Task: estimate the r²SCAN+U result for YNi₂SbO₆ (R3) (temperature: 300 K).
Answer: median free path (heat carriers) 72 nm, median speed (heat carriers) 3.3 km/s and median lifetime (heat carriers) 17 ps

Task: estimate the r²SCAN result for Ca2Pb (Pnma) (at 600 K).
Answer: median free path (heat carriers) 11 nm, median speed (heat carriers) 1.7 km/s and median lifetime (heat carriers) 6.4 ps

Task: estimate the r²SCAN result for BaPr₂ZnO₅ (I4/mcm) (temperature: 600 K).
Answer: median free path (heat carriers) 7.3 nm, median speed (heat carriers) 2.6 km/s and median lifetime (heat carriers) 2.9 ps

Task: estimate the r²SCAN+rVV10 result for ordered Sr₀.₃₇₅Ca₀.₆₂₅Te (R3̄m) (temperature: 300 K).
Answer: median free path (heat carriers) 37 nm, median speed (heat carriers) 1.9 km/s and median lifetime (heat carriers) 19 ps

Q: What does r²SCAN+U give for CoSc₂IrO₈ (Cmmm) (temperature: 300 K)?
A: The median free path (heat carriers) is 29 nm, the median speed (heat carriers) is 3.5 km/s and the median lifetime (heat carriers) is 7.8 ps.

Task: estimate the r²SCAN result for Ta₂Co₂AlSb (I4̄2d) (temperature: 300 K).
Answer: median free path (heat carriers) 110 nm, median speed (heat carriers) 3.0 km/s and median lifetime (heat carriers) 33 ps

Task: estimate the r²SCAN result for La2NHTe (I-4m2) (at 300 K).
Answer: median free path (heat carriers) 25 nm, median speed (heat carriers) 2.1 km/s and median lifetime (heat carriers) 12 ps

Q: What does r²SCAN give for BaCr₂S₄ (Pmmn) (temperature: 300 K)?
A: The median free path (heat carriers) is 25 nm, the median speed (heat carriers) is 2.8 km/s and the median lifetime (heat carriers) is 9.7 ps.

Task: estimate the r²SCAN result for SrUO4 (R-3m) (at 600 K).
Answer: median free path (heat carriers) 8.0 nm, median speed (heat carriers) 2.8 km/s and median lifetime (heat carriers) 3.1 ps

Q: What does r²SCAN+U give for CoMn₄O₈ (C2/m) (temperature: 600 K)?
A: The median free path (heat carriers) is 11 nm, the median speed (heat carriers) is 3.8 km/s and the median lifetime (heat carriers) is 2.4 ps.

Q: What does r²SCAN give for CaLa₂PtO₆ (P2₁/c) (temperature: 300 K)?
A: The median free path (heat carriers) is 34 nm, the median speed (heat carriers) is 2.7 km/s and the median lifetime (heat carriers) is 11 ps.

Task: estimate the r²SCAN result for MgGeAs₂ (I4̄2d) (temperature: 600 K).
Answer: median free path (heat carriers) 79 nm, median speed (heat carriers) 2.5 km/s and median lifetime (heat carriers) 29 ps